Calculated properties

| Crystal | Symmetry | System | Functional | Remark | Result |
|---|---|---|---|---|---|
| originally adsorbate-free NiSi(010) (space group setting Pnma, shortest cell edge b) after an uptake of 10.6 S atoms/nm² | - | reaction S(g) → S(surface), 1.13 nm² cell | r2SCAN+rVV10 | not checked against measurements; a rebuilt layer, which a real surface needn't reach; the starting surface has a lower form | average reaction energy from zero to this coverage -4.46 eV |
| N2H4 on Ir(211) in the presence of preadsorbed EtCp (1.6 ligands/nm²) | - | 1.82 nm² cell | optB88-vdW//rev-vdW-DF2 | the same calculation in rev-vdW-DF2 missed its lab check on clean surfaces; the clean surface's cell may differ in width | change in adsorption energy relative to the clean surface (positive = weaker binding) 0.43 eV |
| Ga-substituted cubic ZnS (F-43m) ([Ga] = 4.0×10²⁰ cm⁻³, 1.56% of Zn sites) | - | periodic array of neutral dopants, at the undoped r2SCAN lattice, no spin-orbit coupling | r2SCAN | not checked against measurements | calculated mean energy of the majority-spin Ga s level in the gap above the valence band edge 2.56 eV; calculated minimum energy of the majority-spin Ga s impurity band in the band gap, measured from the valence-band edge 2.33 eV; calculated E_top(Ga s, majority spin, in gap) − E_VBM 2.60 eV; filling of the majority-spin Ga s level in the gap 97 %; share on Ga of the majority-spin Ga s level in the gap 38 % |
| Cu2O | Pn-3m, cubic | H interstitial, net spin 0 μB at charge +1 and 1 μB at charge 0, in a metastable form at charge +1 | DD-r2SCAN | such barriers missed their lab check, and real ones can be far lower | classical activation energy for hole capture at charge 0, from the CC diagram 0.26 eV; activation barrier for capture of a hole at charge 0, Marcus model 0.22 eV |
| surface reaction MoI4* + SiH3* → MoI3* + SiH3I* on the mixed Mo/Si-terminated (110) surface of tetragonal MoSi2 | - | - | harmonic transition-state theory on optB88-vdW//rev-vdW-DF2 | the same calculation in rev-vdW-DF2 missed its lab check on barriers | log10 of the forward rate constant in site⁻¹ s⁻¹ at 200 °C and unit coverages 7.2; log10 of the forward rate constant in site⁻¹ s⁻¹ at 300 °C and unit coverages 8.1; log10 of the forward rate constant in site⁻¹ s⁻¹ at 400 °C and unit coverages 8.8; base-10 logarithm of the per-site reverse rate constant in s⁻¹ at 300 °C and unit coverages 10.4 |
| elementary step SiH4* → SiH3* + H* on the Si termination of NbSi2(10-12) at 5.2 nm⁻² I precoverage | - | 1.53 nm² cell | rev-vdW-DF2 | this method missed its lab check on clean surfaces' barriers; the layer rearranges into a higher form than its reference, and a lower one may exist; the surface itself rearranges | activation energy from the adsorbed reactant 0.19 eV |
| RhSi | P213, cubic | Cl interstitial | r2SCAN | another form may be the real one | Q_Bader(Cl), defect atom -0.81 e |
| TiN(111), with a full layer of O in the places of the next N, and H on one O in three | - | surface O atom (bonded to 3 Ti; level with the adsorbate-free surface's top heavy atom) beside intact adsorbed TaCl5, coverage 1.08 per nm² | RPBE ΔSCF on r2SCAN+rVV10 geometries | its lab check passed, but had no case like this; an idealized termination; a bond of the surface opens | binding energy of the O 1s photoemission line (zero at the Fermi level, calibrated using one measured line) 530.39 eV |
| diamond cubic Si | - | defect pair of a substitutional Pt atom and a Li interstitial, charge +1, C3v symmetry | r2SCAN | the ground state's spin is unsure | mean bond length d_Li–Si from the defect Li to its 3 nearest Si atoms (64-atom host supercell, 1×1×1 k-mesh) 2.429 Å; total spin magnetic moment 0 Bohr magnetons |
| zircon-type HfSiO4 | - | defect pair of P at the Si position and a Si antisite on the Hf site, charge +1, Cs symmetry | PBEsol at r2SCAN's lattice | the structure may be metastable in r2SCAN | average P–O bond length over 4 bonds to the defect P 1.545 Å |
| decomposition of CH3CH2OH* to CH2CH2OH* + H* over Mo(110) in the presence of coadsorbed cyclopentadienyl (Cp) at 2.3 nm⁻² | - | 1.75 nm² cell | rev-vdW-DF2 | not checked against measurements | reaction energy E_rxn, non-interacting separate adsorbates -0.36 eV |
| gaseous SiMe2(nBu) | - | name: butyldimethylsilicon | binary-encounter-Bethe (BEB) theory on Hartree-Fock orbitals with an ωB97M-V threshold | this method missed its lab check | peak electron-impact total ionization cross section (TICS) 20.1 Å² |
| rocksalt-structured AlN with 4.17% of its cation sites taken by Ga and 4.17% by La | - | stress-free, one quasi-random Al44Ga2La2N48 cell | HSE06 on r2SCAN+rVV10 geometries | not checked against measurements | valence-band maximum relative to that of the wurtzite phase, aligned at the anions 0.45 eV; conduction band minimum relative to that of the wurtzite phase, anion-aligned 0.75 eV |
| H interstitial near the Al2O3/In0.5Ga0.5As(110) interface | - | 0.3 Å into the amorphous Al2O3 from interface 2, the lower (110) face of In0.5Ga0.5As against Al2O3, bonded to 1 As at charge +1, bonded to 1 Al + 1 Ga at charge -1 | HSE06 | one site in one model; one charge is only metastable; includes a wider rearrangement of the stack; this method missed its lab check | +1/-1 trap level above the In0.5Ga0.5As valence band edge 0.62 eV; conduction band minimum of In0.5Ga0.5As minus the (+1/-1) charge transition level -0.10 eV; (+1/-1) charge transition level above the a-Al2O3 VBM 3.91 eV; EC − Et (+1/-1, a-Al2O3) 1.53 eV |
| single interstitial Ni atom in a-InGaZnO4 | - | charge +2, mean over cells | PBEsol on r2SCAN geometries | not checked against measurements; a learned potential made the glass | migration energy barrier to a distance of 10 Å, referenced to the lowest site 1.94 eV |
| wurtzite AlN | - | defect pair of Be at the Al position and Zn at the Al position, charge -1, spin 1/2, about Cs symmetry, nucleus: N with 4 Al at 1.88 to 1.90 Å, 2.92 Å from the atom with the most spin, mean of 2 alike | HSE06 | - | p-projected spin magnetization within the atom's PAW sphere 0.022 electrons |
| amorphous In-Ga-Zn oxide (In:Ga:Zn = 2:1:2) | - | Zn atom (bonded to 4 O; 3.71 Å from the defect) at an O vacancy holding one H (charge -1; as H on metal; the missing O was bonded to 1 In, 1 Ga and 1 Zn; nearest metals Ga at 1.5 Å, Zn at 1.9 Å, In at 2.0 Å, Zn at 3.4 Å and Zn at 3.7 Å) | HSE06 on r2SCAN geometries | such values missed their lab check; a learned potential made the glass; it may ionize in a larger cell; metals trap two of the electrons, and in HSE06 such forms are almost never as stable as charge +1 | ⁶⁷Zn NQCC (C_Q) 22.7 MHz |
| aminated m-HfO2(001) with 3.8 bridging NH2/nm² and 3.8 bridging OH/nm² | - | surface Hf atom (bonded to 6 O; 1.7 Å below the adsorbate-free surface's top heavy atom) beside intact adsorbed O3, coverage 0.95 per nm² | r2SCAN ΔSCF on r2SCAN+rVV10 geometries | its lab check passed, but had no case like this; the surface is metastable, as it has a lower form; at best metastable, as a reacted form is lower; a bond of the surface opens; less sure for a transition metal in a compound | ΔBE(Hf 4f7/2) vs. the substrate peak 0.02 eV; Hf 4f7/2 CLS in the initial-state approximation, relative to the substrate peak -0.15 eV; core-hole screening contribution to the Hf 4f7/2 BE shift relative to the substrate signal 0.17 eV |
| A-type La2O3 | - | defect pair of Y at the La position and Y at the La position, in its lowest form at each charge | DD-r2SCAN | its two charges lie on unlike sites or axes; not checked against measurements | (0/-1) defect level above the top of the valence band 5.72 eV; pressure coefficient of ε(0/-1) − EV 15 meV/GPa; pressure coefficient of the (0/-1) transition level relative to the conduction band, as depth below the CBM -12 meV/GPa |
| van der Waals heterobilayer of ZnCl2 (CdI2 structure) on PtS2, antiparallel, in AbC BaC stacking | - | sites lettered from the bottom, anions in capitals, strained to a common lattice | r2SCAN+rVV10 | not checked against measurements | total energy relative to the AbC AcB stacking -0.85 meV per unit cell; vertical distance between the nearest atomic planes of adjacent layers 3.115 Å; electrostatic potential step Δφ across the slab (vacuum above minus below) 122.2 mV; rigid-layer LBM frequency 32.5 cm⁻¹; sheet density of electrons donated by the lower layer to the upper layer -3.15 ×10¹² cm⁻² |
| SiO2/4H-SiC (polar faces, model 4) | - | added F atom (bonded to 1 Si at 1.68 Å; 2.4 Å into the amorphous SiO2 from the interface at the Si face (0001) of 4H-SiC) at a regular C-C bond with added 2 F (charge -2; 0.2 Å into the amorphous SiO2 from the interface at the Si face (0001) of 4H-SiC) in a stack | HSE06 | one small model of the interface; the passivant doesn't stay bonded at the defect | fluorine partial atomic charge (IAO scheme, ground state) -0.61 e |
| C_O with an additional H near the a-SiO2/a-InGaZnO4 interface, model 2 | - | 6.6 Å into the amorphous InGaZnO4 from interface 1 | TASK | one site in one model; shallow levels aren't counted; the passivant doesn't stay bonded at the defect; includes a wider rearrangement of the stack; its depth differs with its charge | equilibrium charge state for EF = E_VBM of a-InGaZnO4 7 e; stable defect charge for the Fermi level at the bottom of the conduction band of amorphous InGaZnO4 -1 e |
| amorphous oxide with a metal composition of In:Ga:Zn = 3:1:1 | - | In atom (bonded to 6 O; 3.54 Å from the defect) (the lower in coupling of 2 such) at an O vacancy with one H 2.1 Å away (charge -1; as H on metal; the missing O was bonded to 1 In and 3 Zn; the metals nearest to the vacant site are Zn at 1.6 Å, Zn at 1.9 Å, In at 2.0 Å, Zn at 2.7 Å and Zn at 3.3 Å) | HSE06 on r2SCAN geometries | such values missed their lab check, which had only other elements; a learned potential made the glass; it may ionize in a larger cell; metals trap two of the electrons, and in HSE06 such forms are almost never as stable as charge +1 | ¹¹⁵In NQCC (C_Q) 166 MHz |
| H interstitial in amorphous In-Ga-Zn-O (In:Ga:Zn = 5:1:3) | - | 168-atom sample no. 2, Fermi level at the conduction band minimum, against ½H2 | HSE06 | a learned potential made the glass; the activation energy is too high, to judge by measurements | E_form,min + E_mig (long-range), charge +1 -0.10 eV |